Calculated properties

MoW<sub>4</sub>Ta<sub>2</sub> in R-3m by r2SCAN+SOC -> calculated band gap E<sub>g</sub> 0.0 eV
CaSrNCl in P-6m2 by evGW@r2SCAN -> calculated direct band gap 4.049 eV